DFT results

* C1 N3 Nb2 V2 (No. 8): r²SCAN (remark: doubtful: it includes the strain energy of another functional's geometry) E_f -1.02 eV/atom